{"formula": "a-SiO₂ with a surface OH coverage of 4.1 per nm²", "case": "RuO4 adsorbed on a full inhibitor layer of acetic acid (bound by AcOH + OH* → C2H3O2* + H2O; 3.4 per nm²), 1.45 nm² cell", "xc": "HSE06-D3(BJ)//r²SCAN+rVV10", "remark": "not checked against measurements; one patch of a glass that a learned potential made; the slab has a lower form", "molecular adsorption energy (negative if bound) [eV]": -0.58}
{"formula": "zincite (zinc oxide)", "case": "P on the O site, charge -1, no free-carrier scattering, 1e20 defects/cm³", "xc": "r²SCAN + T-matrix and Boltzmann transport", "remark": "this method missed its lab check on dopants that give free carriers; the defect's scattering is probably a little low; the change in the bonds probably reaches beyond the atoms calculated", "mean phonon-defect scattering rate (1.5 THz) [ns⁻¹]": 4.6, "mean phonon-defect scattering rate (2 THz) [ns⁻¹]": 28, "mean phonon-defect scattering rate (3 THz) [ns⁻¹]": 48, "mean phonon-defect scattering rate (4 THz) [ns⁻¹]": 48}